Calculated properties

compound	space group	system	theory	result
ordered Hf0.5Zr0.5O2	P21	calcium incorporated on the hafnium sublattice, chemically ordered alloy	r2SCAN meta-GGA	net atomic charge of Ca from Bader analysis, defect charge state 0 1.56 e; net atomic charge of Ca from Bader analysis, defect charge state -2 1.58 e
ordered Ga0.25Al0.75P	P-43m	calcium incorporated on the aluminum sublattice, chemically ordered alloy	r2SCAN meta-GGA	net atomic charge of Ca from Bader analysis, defect charge state -1 1.41 e